r²SCAN with HSE06 band edges run on β-RuP4 (space group P-1), P-site Se, Wyck. 2i, x/a = 0.18, y/b = 0.16, z/c = 0.78 (remark: further charges may be stable) finished: transition level ε(0/+) measured from the VBM = 1.91 eV, donor ionization energy (0/+) = 0.02 eV
HSE06 run on HfO2 (space group Pca21), complex of Hf-site Mg and Hf-site Ti (remark: the host may rearrange around Mg_Hf–Ti_Hf(0); the host may rearrange around Mg_Hf(0)) finished: pairing energy ((Mg_Hf-Ti_Hf)^{0} formed from Mg_Hf^{0} + Ti_Hf^{0}, positive = bound) = 0.98 eV
r2SCAN run on Heusler ThAu2In(100) slab, ThIn-terminated, with 2 Au beneath and, on the other side, terminated by 2 Au, with ThIn beneath finished: average surface energy of the two slab faces = 1.23 J/m^2, mean tensile surface stress τ (in-plane average) = 1.0 N/m
r²SCAN+rVV10 run on Tl2PbGeS4(100) slab (space group P21/c), Tl-terminated, with S beneath, from the bulk band edges finished: IP = 5.2 eV
r²SCAN+rVV10 run on Eu2PI (space group R-3m) finished: total magnetic moment per atom = 3.5 μ_B/atom
r2SCAN run on Al2O3, V_Al-mediated Ge_Al diffusion, corundum, doubly negative (remark: this method missed its lab check) finished: barrier height for (0 0 1) in-plane migration = 2.31 eV
HSE06 run on cubic Sc2O3 (space group Ia-3), complex of O-site N and an interstitial H atom (remark: N_O–H_i(+5) may not be converged) finished: magnetic moment (q = +5) = 1 μ_B
r²SCAN with HSE06 band edges run on BaSnF6 (space group R-3), Sn on Ba's site, in the growth that favours it most (remark: further charges may be stable) finished: E_form (E_F at midgap) = 0.33 eV
HSE06 run on Ba3Ga4O9(100) slab (space group P-1), O-terminated, with Ba, Ba, O and O beneath, from the bulk band edges finished: electron affinity (EA) = 1.1 eV
HSE06 run on Ag2GaAlS4 (space group I-4), Mg on Al's site (remark: further charges may be stable) finished: acceptor ionization energy (-/0) = 0.39 eV, transition level ε(-/0) measured down from the CBM = 2.32 eV
r²SCAN with HSE06 band edges run on orthorhombic perovskite CaZrS3, S-site F, 4c site (0.46, 0.25, 0.63), most favorable growth conditions for this defect finished: defect formation energy at the valence band maximum (q = +1) = -0.79 eV, defect formation energy at the valence band maximum (q = 0) = 1.24 eV
r²SCAN with HSE06 band edges run on CaSc2TiO6 (space group R3), O monovacancy, Wyckoff position 9b at (0.08, 0.71, 0.28), most favourable chemical potential limit for the defect (remark: further charges may be stable) finished: E_form (E_F at midgap) = -1.10 eV
DD-RSH-CAM run on orthorhombic GeS (space group Pnma), Ge-site Al (remark: further charges may be stable) finished: transition level ε(-/+) measured from the VBM = 0.97 eV, transition level ε(-/+) measured down from the CBM = 0.68 eV
r²SCAN+rVV10 run on YTeCl (space group Pmmn) finished: monolayer IP = 5.60 eV, monolayer electron affinity = 4.01 eV, overall nucleus-to-nucleus thickness of the 2D sheet = 5.71 angstrom, center-to-center distance between adjacent layers in the bulk = 7.84 angstrom, distance of closest approach between atoms of different layers = 3.89 angstrom
r2SCAN run on Ba3P3N7(010) slab (space group P2/c), terminated by 2 Ba, with N beneath finished: directionally averaged tensile surface stress = 0.9 N/m
HSE06 run on Ba2YRu0.75Ir0.25O6 (space group Fm-3m), configurationally random alloy finished: theoretical electronic band gap = 1.3 eV